* crystalline Si(110) with a nitrided SiO2 overlayer, N atom (bonded to 3 Si at 1.72 to 1.75 Å; 0.0 Å from the defect's centre; 0.2 Å into the Si from the interface) at an N dangling bond (backed by two Si) (charge 0; spin moment 1 μB; 0.2 Å into the Si from the interface) in a stack: r²SCAN ΔSCF on HSE06 geometries (remark: atoms' shifts narrowly missed their lab check; one small model of the interface; the mean of any spin-split line; the defect has rebonded away from its first site) N 1s binding energy relative to the Si valence band maximum, calibrated to one experimental peak 397.11 eV
* amorphous Al2O3 surface carrying 7.2 × 10¹⁴ OH/cm², band of the symmetric Si-C stretch of CH3 bonded to Si (mixed with the motion of the slab's own bonds; rock of CH3 bonded to Si; one mode per cell) at the reacting site after the step O-H* + SiMe3(NMe2) → O-SiMe3* + HNMe2, 1.1 nm² per periodic cell: PBEsol (remark: one small patch, and a learned potential made the glass; the product may have lower forms) average interatomic distance in the bonds that stretch 1.877 Å
* amorphous In-Zn-O with In:Zn = 2:1, O atom (bonded to 3 In and 1 Zn at 2.09 to 2.21 Å), undefected host, quenched structure no. 2: LAK on r²SCAN geometries (remark: such values missed their lab check; a learned potential made the glass; the sign means little, as η is near 1) ¹⁷O C_Q 2.16 MHz
* Mo(110)-supported W6 cluster, lowest-energy 2D structure, lying flat: r²SCAN+rVV10 shortest W-W distance in the cluster 2.55 Å, nearest-neighbour distance to surface Mo 2.50 Å, sum of the Bader charges of the cluster atoms -0.85 e, Hirshfeld net spin population N↑ − N↓ of the cluster 0.0 Bohr magnetons, E_adh, frozen free-cluster reference (positive = bound) 25.05 eV
* 4H-silicon carbide, Ru interstitial (Ru_{i}), most stable geometry for each charge state: r²SCAN (remark: not checked against measurements) lowest principal value of the elastic dipole tensor for q = +2, E_F = E_VBM (positive = expansive) 6.6 eV, P_2 (principal elastic dipole components ordered P_1 ≤ P_2 ≤ P_3, positive = expansive), q = +2, E_F = E_VBM 21.9 eV, highest elastic dipole principal value for the defect with charge +2, Fermi level at the top of the valence band (expansion positive) 21.9 eV
* amorphous Si3N4 surface with 4.3 NH2 nm⁻² and 4.3 NH nm⁻², reaction [C6H4N3]* + Ru(tmm)(CO)3 → [C6H4N3]Ru(tmm)(CO)2* + CO (Ru(tmm)(CO)3 = tricarbonyl(trimethylenemethane)ruthenium) at a full inhibitor layer of benzotriazole (bound by benzotriazole + NH2* → C6H4N3* + NH3; 3.4 per nm²), less one molecule per cell,, A = 1.16 nm², P = 10 Pa: transition-state theory on optB88-vdW//r²SCAN+rVV10 (remark: not checked against measurements; from a constrained structure, not a true saddle; its edge-sharing tetrahedra may be unusually reactive; one patch of a glass that a learned potential made; the slab has a lower form; with estimated vibrations) log10 of the net rate per site in s⁻¹ at 150 °C, for this reaction in the absence of competing ones -12.0, log10 of the net rate per site in s⁻¹ at 250 °C, for this reaction in the absence of competing ones -9.8, log10 of the net rate per site in s⁻¹ at 350 °C, for this reaction in the absence of competing ones -8.2
* SOCl2 adsorbed on a free monolayer of MoS2, coverage 0.72 per nm², intact: rev-vdW-DF2//r²SCAN+rVV10 (remark: not checked against measurements) E_ad (negative values indicate attraction to the surface) -0.35 eV
* monoclinic HfO2 of space group P21/c doped with La (12.5% of cation sites) and Ce (6.25% of cation sites), compensated by vacancies on 3.12% of O sites, 0 GPa, Hf26La4Ce2O62 quasirandom supercell, single configuration: r²SCAN+rVV10 effective coordination number of lanthanum 6.5, mean La bond length 2.397 Å, effective coordination number of hafnium 6.4, mean Hf bond length 2.123 Å, effective coordination number of cerium 6.6, mean Ce bond length 2.274 Å
* gas-phase dissociative electron attachment e⁻ + RuCpMe(CO) → RuMe(CO)⁻ + Cp: B2GP-PLYP-D3(BJ)//ωB97X-D3(BJ) (remark: not checked against measurements; a ground state's spin is unsure) E_th (thermochemical, 0 K) 2.80 eV
* lone copper adatom on a pseudomorphic Al monolayer film on Ru(0001): PBEsol (remark: not checked against measurements; the added element's arrangement is assumed) surface migration energy by the hopping mechanism, easiest direction 0.074 eV
* F_O in a-Ga2O3, at an O site with original Ga–O bond lengths of 1.82, 1.84 and 1.89 Å: HSE06 (remark: a learned potential made the glass; not checked against measurements; one site in one model; the ion has left its site, so it's more like an interstitial near a neutral vacancy) E_c − ε(1+/1−) 0.01 eV
* Rh(111) with adsorbed CF2O: r²SCAN+rVV10//rev-vdW-DF2 (remark: the same calculation in rev-vdW-DF2 missed its lab check on binding energies; the slab's lower magnetic state isn't used) ΔG_ads (harmonic approximation, 200 °C, 10 Pa) 0.39 eV, ΔG_ads (harmonic approximation, 300 °C, 10 Pa) 0.65 eV, ΔG_ads (harmonic approximation, 400 °C, 10 Pa) 0.91 eV
* RuAl (CsCl structure) Σ3 (112)[1-10] STGB containing Co substituted for Ru, 1.15 solute atoms/nm²: LDA + Landauer transport (remark: the same calculation in r2SCAN missed its lab check on pure metals' clean boundaries; the functionals differ widely on the added resistance; what a magnetic solute adds depends strongly on the functional; the functionals differ on the solute's moment; may not be converged) RA of the spin-up channel alone 1.38 fΩ m², spin-down specific resistance 1.30 fΩ m²
* polar orthorhombic (Pca21) HfO2 with Si on 3.12% of the cation sites and uncompensated vacancies on 3.12% of the O sites, stress-free, one quasi-random Hf31SiO62 cell, uniform polarization reversal with oxygen crossing the cation planes, through Pbcm: LDA (remark: the same calculation in r2SCAN+rVV10 missed its lab check; real films switch at far lower fields) forward intrinsic coercive field (maximum-slope estimate from the switching path) 17.7 MV/cm, ideal coercive field from the steepest point of the switching energy profile, backward 17.9 MV/cm
* amorphous In-Ga-Zn-O (In:Ga:Zn = 1:3:2), In atom (with a share of the trapped electrons; neighbours O at 2.07, 2.17 and 2.24 Å; nearest metal In at 2.91 Å; 1.82 Å from the defect) at an O vacancy (charge 0; the missing O was bonded to 2 In, 1 Ga and 1 Zn; nearest metals In at 1.8 Å, In at 1.9 Å, Ga at 2.2 Å, Zn at 2.5 Å and Ga at 3.6 Å): r²SCAN ΔSCF (remark: not checked against measurements; a learned potential made the glass) In 3d core-level binding energy shift relative to the In average in the defect-free film -0.42 eV
* gaseous CuCl(NCMe), name: (acetonitrile)chlorocopper: ωB97M-V without VV10//ωB97X-D3(BJ) μ 11.59 D
* decomposition CH3CC* → CH2CC* + H* over Ni-terminated δ-Ni2Si(100), indexed with b < a < c: r²SCAN+rVV10//rev-vdW-DF2 (remark: not checked against measurements) surface reaction energy ΔE, each adsorbate in its own cell 0.39 eV
* Si (silicon), substitutional Ge atom (GeSi), neutral, defect concentration 1 × 10²⁰ cm⁻³: HSE06 (partly with r²SCAN force constants) + T-matrix and Boltzmann transport (remark: the same calculation in r2SCAN missed its lab check) κ_L (300 K, defect mass perturbation only) 110 W m-1 K-1, lattice thermal conductivity at 300 K with defect scattering from force-constant changes only 172 W m-1 K-1
* splitting of Ni(C2H4)Cl* into NiCl* + C2H4* on the mixed aluminum/nickel-terminated NiAl(110) surface: r²SCAN+rVV10//rev-vdW-DF2 (remark: this method puts whole depositions too far uphill) surface reaction energy ΔE, each adsorbate in its own cell 0.73 eV
* NaAuGe (Imm2), relaxed using the r2SCAN functional, a the shortest axis and c the longest: LAK + Boltzmann transport with a constant mean free path (remark: not checked against measurements) relative resistivity change in a transverse magnetic field (orbital effect, averaged over three axes, B times mean free path of 100 T nm) 0.70 %, relative resistivity change in a transverse magnetic field (orbital effect, averaged over three axes, B times mean free path of 1000 T nm) 27 %, orbital contribution to the longitudinal magnetoresistance at Bλ = 100 T nm, averaged over x, y and z 0.46 %, orbital contribution to the longitudinal magnetoresistance at Bλ = 1000 T nm, averaged over x, y and z 16 %
* Cl2 adsorbed on Si0.5Ge0.5(100)-(2×1), with one Cl on each dimer atom, coverage 0.82 per nm², intact: rev-vdW-DF2//r²SCAN+rVV10 (remark: not checked against measurements; one random arrangement of the alloy; at best metastable, as a reacted form is lower in r2SCAN+rVV10) E_ad (negative values indicate attraction to the surface) -0.19 eV
* InGaZnO4 in the amorphous phase, Zn atom (bonded to 4 O; 2.85 Å from the defect) at an O vacancy (charge +2; the missing O was bonded to 1 Ga and 2 Zn; nearest metals Zn at 2.6 Å, Zn at 2.8 Å, Zn at 2.9 Å, Ga at 2.9 Å and Ga at 3.5 Å): LAK on r²SCAN geometries (remark: such values missed their lab check; a learned potential made the glass) ⁶⁷Zn NMR quadrupolar coupling parameter C_Q -23.2 MHz
* Ta (tantalum) (Im-3m), unsupported nanowire of diameter 1.09 nm with its axis along [110], made, longitudinal transport at 300 K, 24 atoms per period: PBEsol on rescaled r²SCAN geometries (remark: not checked against measurements; functionals differ widely on its moments) Sharvin conductance 12.1 G₀, ballistic Landauer conductance per cross-sectional area G/A 1.03 ×10¹⁵ S/m², ballistic conductance per unit area normalised by its bulk value 0.574, CRTA conductivity divided by the bulk value at identical τ 0.338
* rock-salt MgO with 2 Sr for Mg in 16 formula units, one quasi-random cell, stress-free: r²SCAN+rVV10 (remark: not checked against measurements) energy relative to 0.875 rock-salt MgO + 0.125 rock-salt SrO 268.7 meV per formula unit
* gaseous NbCl4⁺, singlet, cation of: niobium tetrachloride: ωB97X-D3(BJ) center–ligand internuclear distance R(Nb–Cl) 2.187 Å, smallest Cl–Nb–Cl valence angle 109 deg, θ_max(Cl–Nb–Cl) 110 deg
* an interstitial O2 molecule in amorphous In-Zn oxide (In:Zn = 1:1), at a site beside a void where it rests at charge 0 as a triplet O2 molecule, with O bonded to Zn at 2.39 Å, and O bonded to Zn at 2.46 Å, Fermi level at the conduction band minimum, against O2 gas: r²SCAN (remark: a learned potential made the glass; not checked against measurements, and a related check on crystals missed; without dispersion; one site in one model; includes a lasting rearrangement of the glass) E_form, charge state -2 0.36 eV
* monoclinic hafnium oxide (P21/c), Li–C defect pair (Li_{i}–C_{O}), most stable geometry for each charge state: DD-r²SCAN (remark: not checked against measurements) lowest principal value of the elastic dipole tensor for q = +1, E_F = E_VBM (positive = expansive) 0.5 eV, P_2 (principal elastic dipole components ordered P_1 ≤ P_2 ≤ P_3, positive = expansive), q = +1, E_F = E_VBM 13.7 eV, highest elastic dipole principal value for the defect with charge +1, Fermi level at the top of the valence band (expansion positive) 21.9 eV
* amorphous In-Ga-Zn-O (In:Ga:Zn = 5:1:3), O atom (bonded to 1 In, 1 Ga and 1 Zn; 3.04 Å from the defect) at an O vacancy holding one H (charge +1; as H on metal; the missing O was bonded to 2 In, 1 Ga and 1 Zn; nearest metals Ga at 2.0 Å, In at 2.3 Å, In at 2.5 Å, Zn at 2.5 Å and In at 3.4 Å): LAK on r²SCAN geometries (remark: such values missed their lab check; a learned potential made the glass; the sign means little, as η is near 1) ¹⁷O C_Q 5.28 MHz
* the reaction Al(CH3)2Cl2* + Ti(CH3)Cl2* → Ti(CH3)2Cl2* + Al(CH3)Cl2* on Al-terminated γ-TiAl(110): rev-vdW-DF2 (remark: this method missed its lab check; only an estimate, as no saddle converged) activation energy relative to the separately adsorbed reactants 0.78 eV
* Al3Sc (scandium trialuminide) (Pm-3m), B interstitial (B_{i}), p(B2H6) = p(H2) = 1 bar, assuming no compound formation: PBEsol on rescaled r²SCAN geometries (remark: not checked against measurements) common logarithm of the equilibrium B-to-host atom ratio in solid solution at 100 °C -14.5, common logarithm of the equilibrium B-to-host atom ratio in solid solution at 400 °C -5.9
* AlHF2/Al3Ta(110) (Al-terminated): r²SCAN+rVV10//rev-vdW-DF2 (remark: the same calculation in rev-vdW-DF2 missed its lab check) adsorption energy, with more negative values meaning stronger binding -2.39 eV, formation energy, ΔE_form, using solid Al, HF gas and H2 gas as references -4.56 eV
* CaZn2Si2 (I4/mmm), r²SCAN geometry: HSE06 + Boltzmann transport with a constant mean free path (remark: the same calculation in r2SCAN missed its lab check) apparent carrier density 1/(e·abs(⟨R_H⟩)) at 295 K 3.95 ×10²² cm⁻³, μ_H(295 K) per nm of mean free path 0.588 cm2/V·s